Calculated properties

We ran PBEsol on ordered NbAs$_{0.5}$P$_{0.5}$ (Cm, #8) and found that its volume is 16.3 A^3/atom.

When Sc$_{2}$TiRu$_{3}$Si$_{3}$ (Amm2, #38) is calculated with r2SCAN+rVV10, the volume is 14.8 A^3/atom.